Simulation summary

HSEsol predicts that Be3HgMgZnTe6 [Cm] (remark: doubtful: it includes the strain energy of another functional's geometry) has an energy of mixing from Be3HgZn2Te6 and Be3HgMg2Te6 in the P3m1 structure of 3.220 meV/atom.
MACE-MPA-0 (machine-learned potential) gives Be6Hg2MgTe12Zn3 [#8] an energy of mixing from Be3HgZn2Te6 and Be3HgMg2Te6 in the P3m1 structure of 2.392 meV/atom.
r2SCAN+SOC gives Be6Hg2Mg3Te12Zn [#8] (remark: doubtful: it includes the strain energy of another functional's geometry) an energy of mixing from Be3HgZn2Te6 and Be3HgMg2Te6 in the P3m1 structure of 2.493 meV/atom.